Calculated properties

1. SrIn2O4 in Pnma: r2SCAN+rVV10 cohesive energy 4.98 eV per atom
2. Cs2W3O9(TeO3) in P63: LAK isotropic shear modulus 28.4 GPa, isotropic Young's modulus 73.4 GPa, isotropic Poisson's ratio 0.294, elastic constant C11 145 GPa, elastic constant C12 63.8 GPa, elastic constant C13 33.7 GPa